ZrTi2NiPd3As4 (space group #6) by r2SCAN => number of electrons in occupied 4d states per Pd atom 9.2, Pd 4d-band center vs. EF (occupied states) -3.81 eV, number of electrons in occupied 4s states per As atom 1.6, As 4s-band center vs. EF (occupied states) -12.08 eV, number of electrons in occupied 4p states per As atom 3.8, As 4p-band center vs. EF (occupied states) -4.18 eV
spinel HgAl2S4 by r2SCAN => S-site field-gradient asymmetry parameter 0.00, absolute value of eQV_zz/h at the sulfur nucleus 5.83 MHz, maximum sulfur nuclear quadrupole resonance (NQR) frequency 2.91 MHz
Y2RuIr3Ge4 (space group #115) by r2SCAN => average atomic basin volume of yttrium from Bader analysis 15.2 Å^3, average atomic basin volume of ruthenium from Bader analysis 18.9 Å^3, average atomic basin volume of iridium from Bader analysis 23.1 Å^3, average atomic basin volume of germanium from Bader analysis 14.7 Å^3
CaPdAs (space group #194) by r2SCAN => interband ε2 at 3 eV 8.1, interband ε2 at 5 eV 6.5
C18H13BrN2O (space group P-1) by r2SCAN+rVV10 => average atomic basin volume of carbon from Bader analysis 10.3 Å^3, average atomic basin volume of hydrogen from Bader analysis 6.0 Å^3, average atomic basin volume of oxygen from Bader analysis 13.5 Å^3, average atomic basin volume of nitrogen from Bader analysis 19.4 Å^3, average atomic basin volume of bromine from Bader analysis 37.2 Å^3
ScCoNiP2 (space group I-4m2) by r2SCAN => electric field gradient (EFG) Vzz at phosphorus nuclei 4.79 ×10²¹ V/m², P-site field-gradient asymmetry parameter 0.19
Y2Cu3Ga2 (space group C2/m) by r2SCAN => shear modulus μ 42.2 GPa, Young's modulus E 110 GPa, Poisson's ratio 0.30, ρ 6.76 g/cm^3, incompressibility K 90.0 GPa, elastic anisotropy (universal index) 0.74
NaPbInTe3 (space group #11) by r2SCAN+rVV10 => average volume per atom 37.3 Å3/atom
Nb6MnAs2 (space group #189) by r2SCAN => number of electrons in occupied 4d states per Nb atom 4.3, Nb 4d-band center vs. EF (occupied states) -2.54 eV, number of electrons in occupied 3d states per Mn atom 5.8, Mn 3d-band center vs. EF (occupied states) -2.27 eV, number of electrons in occupied 4s states per As atom 1.4, As 4s-band center vs. EF (occupied states) -12.66 eV
BaSrMgP2 (space group #36) by r2SCAN+rVV10 => bulk modulus B 42 GPa
PdRh2Te4 (space group #12) by r2SCAN => first-neighbor distance r(Rh–Te) 2.63 angstrom, first-neighbor distance r(Pd–Te) 2.79 angstrom
HgZnS2 (space group R3m) by r2SCAN => calculated minimum direct band gap with spin-orbit coupling 0.77 eV
ZnNiPtO4 (space group #74) by r2SCAN+U => bulk modulus B 177 GPa
PtCu2Au (space group #123) by r2SCAN => average volume per atom 14.0 Å3/atom
Bi2GeS4 (space group #166) by r2SCAN+rVV10 => VB1–VB2 splitting 0.60 eV
NiRhCu6 (space group #38) by r2SCAN => average interband ε₂ between 800 and 2500 nm 53